Computed values

crystal & case & method & remark & result \\
\hline
clean GaAs(110) slab & O atom (bonded to Ru) of intact adsorbed RuO4, 0.74 nm⁻² coverage & PBEsol ΔSCF on r2SCAN+rVV10 geometries & its lab check passed, but had no case like this; partly dissociated, with a bond stretched by over 18%; a bond of the surface opens; less sure, as electrons probably drifted into a level that the hole pulls down & O 1s core-level binding energy (CLBE, from the surface's pre-adsorption vacuum level, aligned to one measured peak) 535.53 eV \\
bare TiN(100) & surface Ti atom (bonded to 5 N, and to C of the adsorbate; 0.1 Å above the adsorbate-free surface's top heavy atom) beside the adsorbed product of the step AlMe2(OiPr) → AlMe(OiPr)* + Me*, coverage 0.86 per nm² & PBEsol ΔSCF on r2SCAN+rVV10 geometries & its lab check passed, but had no case like this; the program warned about the relaxation's electronic state; its calibration, in a metal, may not carry over; the product may have lower forms & BE(Ti 2p3/2) relative to the Fermi edge with single-line experimental calibration 454.95 eV \\